Task: estimate the DFT (PBEsol) result for Ga4Te (I4/m).
Answer: total magnetic moment per atom 0.00 μ_B/atom

Q: What does DFT (r2SCAN) give for CsAg5Te4 (P2/c)?
A: The total magnetic moment per atom is 0.00 μ_B/atom.

Task: estimate the DFT (r2SCAN) result for W3Ge4 (I4/mmm).
Answer: total magnetic moment per atom 0.00 μ_B/atom

Q: What does r²SCAN+rVV10 give for In3Pd2Dy3 (Cmcm) (remark: 4f moments left out)?
A: The total magnetic moment per atom is 0.00 μ_B/atom.

Q: What does r²SCAN+U give for mullite-type Mn2PrO5 (remark: 4f moments left out)?
A: The total magnetic moment per atom is 0.00 μ_B/atom.

Q: What does r²SCANh give for Zn2SrO3 (Cmc21)?
A: The total magnetic moment per atom is 0.00 μ_B/atom.

Task: estimate the DFT (r2SCAN) result for KC2O2N5 (P-1).
Answer: total magnetic moment per atom 0.00 μ_B/atom

Task: estimate the DFT (r2SCAN) result for Ca5CuSi3 (P63/mcm).
Answer: total magnetic moment per atom 0.00 μ_B/atom

Q: What does DFT (r2SCAN) give for Na3LaO3 (Pm-3m)?
A: The total magnetic moment per atom is 0.00 μ_B/atom.

Q: What does DFT (r2SCAN) give for Cd2MgO3 (Cmcm)?
A: The total magnetic moment per atom is 0.00 μ_B/atom.

Task: estimate the HSE06+D3 result for CdI2-type magnesium iodide.
Answer: total magnetic moment per atom 0.00 μ_B/atom

Task: estimate the r²SCAN+rVV10 result for US2O9 (P-1).
Answer: total magnetic moment per atom 0.00 μ_B/atom

Q: What does r²SCANh give for MnMg3Te4 (P-3m1)?
A: The total magnetic moment per atom is 0.00 μ_B/atom.

Q: What does r²SCAN+rVV10 give for Y3Ni2Zn9 (Immm)?
A: The total magnetic moment per atom is 0.00 μ_B/atom.

Q: What does r²SCAN+U give for Al2Si2O7 (C2/c)?
A: The total magnetic moment per atom is 0.00 μ_B/atom.

Task: estimate the r²SCAN+rVV10 result for VTe4 (P4/mcc).
Answer: total magnetic moment per atom 0.00 μ_B/atom

Task: estimate the HSEsol result for CdAsP (I212121).
Answer: total magnetic moment per atom 0.00 μ_B/atom

Task: estimate the r²SCAN+U result for monoclinic ferric arsenate (P21/c).
Answer: total magnetic moment per atom 0.00 μ_B/atom

Q: What does r²SCAN+U give for NiAsO3 (P21/c)?
A: The total magnetic moment per atom is 0.00 μ_B/atom.

Q: What does HSEsol give for chalcopyrite zinc silicon arsenide?
A: The total magnetic moment per atom is 0.00 μ_B/atom.

Q: What does DFT (r2SCAN) give for NiMnFeO4 (Imma)?
A: The total magnetic moment per atom is 0.14 μ_B/atom.

Q: What does DFT (r2SCAN) give for MgZnS2 (Pna21)?
A: The total magnetic moment per atom is 0.00 μ_B/atom.

Q: What does DFT (r2SCAN) give for Ba4Sn2Bi5 (P2/m)?
A: The total magnetic moment per atom is 0.00 μ_B/atom.

Q: What does DFT (r2SCAN) give for Cd3Se2S (Cc)?
A: The total magnetic moment per atom is 0.00 μ_B/atom.